Compound, System, Method, Remark, Isotropic ¹¹⁵In hyperfine coupling [MHz], Principal ¹¹⁵In hyperfine value (smallest in size) [MHz], Principal ¹¹⁵In hyperfine value (middle in size) [MHz], Principal ¹¹⁵In hyperfine value (largest in size) [MHz]
amorphous InGaZnO₄, "In atom (neighbours O at 2.09, 2.17, 2.25, 2.26 and 2.50 Å; nearest metal Zn at 3.22 Å; 2.15 Å from the defect) with the most spin in its sphere at an O vacancy with one H 4.1 Å away (charge 0; as H on metal; the missing O was bonded to 2 In, 1 Ga and 1 Zn; the metals nearest to the vacant site are In at 1.9 Å, In at 2.1 Å, Zn at 2.2 Å, Ga at 3.3 Å and Ga at 3.4 Å)", LAK on r²SCAN geometries, not checked against measurements; a learned potential made the glass; it may ionize in a larger cell; the isotropic part lacks core polarization; this form is never the stable one in HSE06, 3643, 3558, 3558, 3812